Calculated properties

ordered Cs0.75Rb0.25Se3 (space group P1, No. 1) was studied in r2SCAN, where its electron effective mass equals 1.04 m_0.
Hf2ZrS3Se3 (space group P31m, No. 157) was studied in mTASK, where its electron effective mass equals 0.61 m_0.
Within PBEsol, Li2TlI3 (space group P-4m2, No. 115) is found to have an electron effective mass of 0.44 m_0.
An atomically thin sheet of H3OBr (space group R3m, No. 160) (3-layer slab) was studied in r2SCAN+rVV10, where its electron effective mass equals 0.46 m_0.
Within optB88-vdW, ordered HfS1.5Se0.5 (space group Pm, No. 6) (remark: doubtful) is found to have an electron effective mass of 0.57 m_0.
Within r2SCAN, Pb5SnSe4S2 (space group P2/m, No. 10) (remark: doubtful) is found to have an electron effective mass of 0.15 m_0.
An atomically thin sheet of Bi2PoSe2 (space group R3m, No. 160) (1-layer slab) was studied in HISS, where its electron effective mass equals 0.09 m_0.
An atomically thin sheet of AgBSe2 (space group P-1, No. 2) (1-layer slab) was studied in rVV10, where its electron effective mass equals 0.51 m_0.